Calculated properties

NaTi$_{2}$W$_{7}$Si$_{18}$N$_{36}$ (P-6m2, hexagonal) by DFT (r2SCAN) → net spin moment 0.02 Bohr magnetons per atom
Th2S3-type titanium(III) oxide (Pnma, orthorhombic) by r²SCAN+U → net spin moment 0.00 Bohr magnetons per atom
Cu7Se4 (R-3m) by DFT (r2SCAN) → net spin moment 0.00 Bohr magnetons per atom
Bi$_{3}$O$_{2}$S$_{2}$I (P4mm, tetragonal) by r²SCAN+D4 → net spin moment 0.00 Bohr magnetons per atom
NaBa$_{3}$BiO$_{6}$ (R-3c, rhombohedral) by DFT-PBEsol → net spin moment 0.00 Bohr magnetons per atom
In$_{16}$SnSe$_{7}$S$_{16}$ (Cmm2, orthorhombic) by HSEsol → net spin moment 0.00 Bohr magnetons per atom
HfTa$_{3}$C$_{4}$ (Pm-3m, cubic) by DFT (r2SCAN) → net spin moment 0.00 Bohr magnetons per atom
CsRbAuTl2In4 (I4mm) by r²SCAN+rVV10 → net spin moment 0.00 Bohr magnetons per atom
Li$_{2}$SrB$_{13}$ (Cmmm, orthorhombic) by DFT (r2SCAN) → net spin moment 0.00 Bohr magnetons per atom
silicon diselenide (C2/c, monoclinic) by HSE06+D3 → net spin moment 0.00 Bohr magnetons per atom
Ag$_{2}$Ir$_{3}$Te$_{9}$ (Cmcm, orthorhombic) by DFT (r2SCAN) → net spin moment 0.00 Bohr magnetons per atom
Ga$_{8}$Al$_{7}$Ge$_{2}$SiAs$_{14}$ (Fmm2, orthorhombic) by DFT (r2SCAN) → net spin moment 0.00 Bohr magnetons per atom
B$_{25}$C$_{6}$N$_{25}$ (P1, triclinic) by hybrid DFT (HSE06) → net spin moment 0.00 Bohr magnetons per atom
Mn$_{5}$Ga$_{2}$Si (I4/mmm, tetragonal) by DFT (r2SCAN) (remark: the magnetic order is undecided) → net spin moment 0.84 Bohr magnetons per atom
Mg$_{2}$InAlO$_{5}$ (Cmcm, orthorhombic) by DFT (r2SCAN) → net spin moment 0.00 Bohr magnetons per atom
NaZnSnPS (R3m, rhombohedral) by r²SCAN+rVV10 → net spin moment 0.00 Bohr magnetons per atom